According to DFT-r2SCAN, the recoil ejection of Cl from the surface of initially clean Al(110) with 1.1 Cl atoms added per nm² (topmost Cl, bonded to 1 surface Al atom, initial velocity along the outward normal, 0.90 nm² supercell, T = 0 K) has a Cl–Al internuclear separation for the bond holding it to the surface before the recoil is applied of 2.15 angstrom, an initial Bader charge of the Cl recoil atom of -0.83 e and an average net atomic charge (Bader) per Al atom bonded to it before the recoil is applied of 0.72 e.